DFT results

Within DFT-r2SCAN, SnAlNi₁₄ (P4/mmm, tetragonal) is found to have an elastic shear modulus of 92 GPa and an elastic modulus of 240 GPa. BiNbTi₂ (P4/mmm, tetragonal) was studied in r²SCAN+rVV10, where its bulk modulus equals 130 GPa. Within DFT-HSE06, GaBe₂CuSe₄ (I4̄, tetragonal) is found to have a magnetization M of 0.00 Bohr magnetons per atom. ordered CdTe₀.₅S₀.₅ (P3m1, trigonal) was studied in r²SCAN+rVV10, where its calculated Eg^dir equals 0.45 eV. Within r²SCAN+rVV10, In8Se (I4/mmm) is found to have a mass per unit volume of 7.14 g/cm3, an energy relative to competing phases of 91 meV per atom, a cohesive energy of 2.71 eV per atom and an electronic density of states at the Fermi level N(EF) of 0.43 per eV per atom. Within r²SCAN+U, Cu₂PO₄F (C2/c, monoclinic) is found to have a magnetization M of 0.00 Bohr magnetons per atom. Within DFT-r2SCAN, Ba4HgO (Cmcm) is found to have a reflectance difference between polarizations at 633 nm of 11 points. Within DFT-HSE06, B₄C (Cm, monoclinic) is found to have a formation energy per atom of -0.12 eV per atom. As measured, B4C (R-3m) has a formation enthalpy of -17.1 kcal/mol (298 K). Within r²SCAN with independent particles and HSE06's gap, at long wavelengths, K₂GeTe₄ (P2₁/c, monoclinic) (gap: HSE06, wavelength: 589, thickness: 500) is found to have an independent-particle refractive index in the long-wavelength limit of 2.49 and a long-wavelength birefringence in the independent-particle approximation of 0.219. ordered Ge₀.₂₅Si₀.₇₅ (P4̄m2, tetragonal) was studied in DFT-HSE06, where its calculated electronic band gap equals 0.92 eV. Within Boltzmann equation in r²SCAN+U, with Ge's mass set to 300, Ni₂GeO₄ (Fd3̄m, cubic) (temperature: 300, grain: 50, mass of: Ge, mass: 300.0) (remark: without scattering by spins) is found to have a r2SCAN+U phonon thermal conductivity in the b direction at 300 K from the Boltzmann transport equation with one element's atomic mass changed of 30.73 W m-1 K-1, a phonon thermal conductivity in the c direction at 300 K from the BTE with r2SCAN+U force constants and an artificial mass for one element of 30.73 W m-1 K-1 and a r2SCAN+U mean phonon thermal conductivity κph from the Boltzmann transport equation for 50 nm grains at 300 K with the mass of one atomic species altered of 7.67 W m-1 K-1. Within DFT-r2SCAN, TlBrF (P4/mbm) is found to have a bulk modulus of 24 GPa. Within r²SCAN+U, HfSrLi₂F₈ (I4̄, tetragonal) (spin-unpolarized) is found to have a formation energy per atom of -3.86 eV per atom. RbAs (P2₁2₁2₁, orthorhombic) was studied in AMSET without the carriers' screening of phonons (r²SCAN's bands fitted to HSE06's, with spin-orbit coupling), where its electron mobility at 600 K (AMSET) equals 11 cm²/Vs, its peak n-type thermoelectric power factor S²σ at 600 K from AMSET equals 3.2 μW/(cm K²), its thermoelectric power from AMSET for 10¹⁹ electrons/cm³ at 600 K equals -326 μV K⁻¹, its maximum figure of merit zT under electron doping at 600 K using an assumed lattice thermal conductivity equals 0.17, its AMSET electron mobility along the second-best axis at 600 K equals 8 cm²/Vs and its Fröhlich scattering rate for electrons in the pristine material at 600 K equals 276.2 per ps. Within HSE06, on the structure from r²SCAN+U, of the electrons alone, at long wavelengths, V6O11 (P-1) is found to have a linear birefringence of 0.303 and a RI of 2.612. Within DFT-r2SCAN, filled skutterudite Os₄BaSb₁₂ is found to have a formation energy per atom of -0.23 eV per atom.